First-principles data

Formula; Symmetry; System; Functional; Result; experimental value
Si2Se; Cmcm; sheet, 2 layers; mTASK; theoretical minimum direct energy gap 0.824 eV; -
θ-aluminum oxide; C2/m, monoclinic; (100) surface plane, 22.9 Å slab; HSE06@PBE; theoretical minimum direct energy gap 6.495 eV; bulk Al2O3 (α (sapphire), R-3c): band gap 8.8 eV
Hf2TiSnS8; C2/m, monoclinic; freestanding sheet, 2-layer-thick film; HISS; "theoretical minimum direct energy gap 1.975 eV; harmonic average of the effective mass of holes over crystal directions 0.404 m_e"; -
K2NaScF6; -; (100) film, about 12 Å thick, with H for the outermost F; HISS; theoretical minimum direct energy gap 4.719 eV; -